Computed values

Task: estimate the HSE06+SOC result for valence-band holes in In₂S₃ (R3̄c, #167).
Answer: S (900 K, doping 1e+18 cm⁻³) 792 μV K⁻¹, S (900 K, doping 1e+19 cm⁻³) 596 μV K⁻¹, S (900 K, doping 1e+20 cm⁻³) 399 μV K⁻¹ and S (900 K, doping 1e+21 cm⁻³) 213 μV K⁻¹